DFT results

B in place of one N atom 4.8 Å below the N-terminated ε-TaN(10-11) surface
functional: rev-vdW-DF2
height of B above the clean surface's top atoms: -4.76 Å
displacement of B from the lattice site: 0.05 Å
distance from B to the nearest Ta: 2.13 Å
Bader charge of B: -1.29 e
largest displacement of a host atom: 0.07 Å

subsurface carbon occupying an interstitial position in Ta(110), 1.6 C atoms/nm², most stable site 2.15 to 4.3 Å deep
functional: rev-vdW-DF2
height of C above the clean surface's top atoms: -3.37 Å
distance from C to the nearest Ta: 2.06 Å
Bader charge of C: -1.80 e

clean ruthenium (0001) surface, tetrakis(tert-butoxo)hafnium adsorbed on a full inhibitor layer of (dimethylamino)trimethylsilane (bound by SiMe3(NMe2) → SiC5H14N* + ½ H2; 1.9 per nm²), less one molecule per cell,, 1.57 nm² cell
functional: transition-state theory on optB88-vdW//r2SCAN+rVV10
remark: not checked against measurements; the inhibitors move aside, over an unknown barrier; with estimated vibrations
Arrhenius activation energy of molecular desorption (250 °C): 1.39 eV
log10 of the rate constant of molecular desorption in s⁻¹ (150 °C): 4.2
log10 of the rate constant of molecular desorption in s⁻¹ (250 °C): 7.4
log10 of the rate constant of molecular desorption in s⁻¹ (350 °C): 9.6

InGaZnO4 (amorphous, low density, 5.53 g/cm³), O atom (bonded to 1 In, 1 Ga and 2 Zn; 2.89 Å from the defect) at interstitial H (charge -1; as H on metal; nearest metals Zn at 1.6 Å, Zn at 1.7 Å, In at 2.3 Å, Ga at 3.3 Å and Zn at 3.5 Å)
functional: DFT (r2SCAN)
remark: not checked against measurements; a learned potential made the glass; usually not the lowest form at this charge; without the cell's charged background, about 0.2 eV higher per unit of positive charge; with the core hole its sign may differ
initial-state O 1s binding-energy shift (relative to its element's mean in the defect-free film): 0.43 eV
initial-state O 1s binding-energy shift (relative to the same atom without the defect): -0.33 eV

amorphous In-Ga-Zn oxide (In:Ga:Zn = 5:1:3), Zn atom (bonded to 4 O; 3.66 Å from the defect) at interstitial H (charge +1; as a hydroxyl; nearest metals In at 2.3 Å, In at 2.5 Å, In at 2.6 Å, Ga at 2.6 Å and In at 3.2 Å)
functional: DFT (r2SCAN)
remark: such values missed their lab check; a learned potential made the glass
quadrupole coupling C_Q of ⁶⁷Zn: -24.4 MHz
field-gradient asymmetry η: 0.47

(110)-cut slab of B1-GaN (Fm-3m) with 3 cationic layers and vacuum on both sides, bare
functional: r2SCAN+rVV10
remark: this method missed its lab check
change from the bulk in the spacing between cation layers 1 and 2 (counted from the surface, mean of both faces): -3.0 %

gas-phase reaction In(NMe2)(OiPr)2 → In(OiPr)2 + NMe2
functional: PBE0-D3(BJ)
In-N distance to the leaving ligand in the reactant: 2.001 Å
total Wiberg-Mayer bond order to the leaving ligand: 0.91
relaxed force constant of the bond that breaks: 293 N/m
Bader charge on the leaving ligand in the reactant: -0.50 e
electronic dissociation energy to unrelaxed fragments: 223 kJ/mol

Cu2O(100) with 5.6 bridging OH per nm² (a model of copper's native oxide), MoCl5 adsorbed on a full inhibitor layer of butanethiol (bound by BuSH + OH* → C4H9S* + H2O; 5.6 per nm²), less one molecule per cell,, 1.43 nm² cell, gas at 10 Pa
functional: transition-state theory on rev-vdW-DF2//r2SCAN+rVV10
remark: not checked against measurements; with estimated vibrations
log10 of the equilibrium fractional coverage by the intact molecule, ignoring reactions (400 °C): -7.3

short-circuited capacitor of tetragonal P4mm PbTiO3(001) with Rh-terminated RhAl(001) electrodes, 16 cation planes thick, ending in TiO2 below and PbO above, CsCl-type RhAl strained to fit the film, abrupt single-domain model, polarized toward the top interface, at the interface that the polarization points toward
functional: r2SCAN+rVV10
remark: not checked against measurements; the electrode is strained by up to 7.8%
areal density of contacts from the film's Pb to the electrode's Rh: 6.6 per nm²
shortest length of contacts from the film's Pb to the electrode's Rh: 2.64 Å
mean length of contacts from the film's Pb to the electrode's Rh: 2.64 Å

non-crystalline Al2O3 carrying 7.2 fluorine atoms per nm² of surface, surface Al atom (bonded to F and 4 O, and to C of the adsorbate; 1.8 Å below the adsorbate-free surface's top heavy atom) beside intact adsorbed CO, coverage 0.90 per nm²
functional: r2SCAN ΔSCF on r2SCAN+rVV10 geometries
remark: its lab check passed, but had no case like this; one small patch, and a learned potential made the glass; the surface is metastable, as it has a lower form
core-level Al 2p3/2 binding-energy shift (relative to the substrate's own line): 0.83 eV
initial-state part of the Al 2p3/2 shift (relative to the substrate's own line): 0.66 eV
final-state (screening) part of the Al 2p3/2 shift (relative to the substrate's own line): 0.17 eV

cubic Al (aluminum) (Fm-3m), freestanding 2.96 nm (110) film, 21 atomic layers, 300 K, current along [001]
functional: RPBE on rescaled r2SCAN geometries
remark: not checked against measurements
ballistic conductance per width: 47.8 G₀/nm
ballistic conductance per cross-sectional area: 1.23 ×10¹⁵ S/m²
ratio to the bulk's ballistic conductance per area: 0.804
ratio to the bulk's conductivity (at the same constant relaxation time): 0.698

amorphous mixed oxide of indium, gallium and zinc in the atomic proportions 1:1:4, O atom (neighbours Zn at 1.94 Å (which has 4 O), Zn at 1.97 Å (4 O), Zn at 2.13 Å (4 O), In at 2.13 Å (6 O)), defect-free, quenched sample 1, 1 eV broadening, energy scale calibrated to ZnO's measured peak
functional: LAK with a full core hole on r2SCAN geometries
remark: not checked against measurements; a learned potential made the glass
peak cross-section of the O K-edge absorption (1st of 2 peaks): 0.99 Mb
peak cross-section of the O K-edge absorption (2nd of 2 peaks): 0.87 Mb